Calculated properties

Q: What does transition-state theory on HSE06-D3(BJ)//r2SCAN+rVV10 give for the reaction O-H* + TaCl5 → O-TaCl4* + HCl on amorphous SiO2 with 4.1 OH/nm² (1.45 nm² slab cell, gas phase at 10 Pa) (remark: r2SCAN+rVV10 missed its lab check on sticking probabilities; a lower path may exist; one patch of a glass that a learned potential made; the saddle may be that of another motion; the slab has a lower form)?
A: The base-10 logarithm of the per-site net rate in s⁻¹ at 150 °C, assuming no competing reactions is 4.1, the base-10 logarithm of the per-site net rate in s⁻¹ at 250 °C, assuming no competing reactions is 4.1, the base-10 logarithm of the per-site net rate in s⁻¹ at 350 °C, assuming no competing reactions is 4.0 and the base-10 logarithm of the per-site net rate in s⁻¹ at 450 °C, assuming no competing reactions is 3.8.